Calculated properties

zinc-blende gallium monophosphide in F-43m, nearest-neighbor Te_P–V_P pair, charge +1, spin 1/2, about C1 symmetry, nucleus: Te with 4 Ga at 2.62 to 2.89 Å, part of the defect, 4.24 Å from the atom with the most spin | r2SCAN on HSE06 geometries (remark: this charge is never the stable one; the isotropic part lacks core polarization; in a test radical the isotropic part was over 25% off the all-electron value) | isotropic hyperfine constant a_iso of tellurium-125: -135 MHz | anisotropic ¹²⁵Te hyperfine constant b (A∥ = a + 2b): -14.6 MHz
zinc-blende gallium monoarsenide, nearest-neighbor Te_As–V_Ga pair, charge -1, spin 1/2, about Cs symmetry, nucleus: Te with 3 Ga at 2.63 to 2.65 Å, part of the defect, 3.71 Å from the atom with the most spin | r2SCAN on HSE06 geometries (remark: sensitive to the k-mesh; rough, as it's sensitive to the k-mesh; the isotropic part lacks core polarization; in a test radical the isotropic part was over 25% off the all-electron value) | isotropic hyperfine constant a_iso of tellurium-125: -15.2 MHz | anisotropic ¹²⁵Te hyperfine constant b (A∥ = a + 2b): -8.31 MHz
monoclinic gallium sesquioxide, point defect Te_O, charge +1, spin 1/2, on the O site with 3 Ga at a mean 1.91 Å, about Cs symmetry, nucleus: Te with 4 Ga at 2.51 to 3.11 Å and 2 O at 2.74 Å, part of the defect and with the most spin | HSE06 hybrid DFT (remark: this charge is never the stable one; the isotropic part lacks core polarization; in a test radical the isotropic part was over 25% off the all-electron value) | isotropic hyperfine constant a_iso of tellurium-125: -541 MHz | anisotropic ¹²⁵Te hyperfine constant b (A∥ = a + 2b): -826 MHz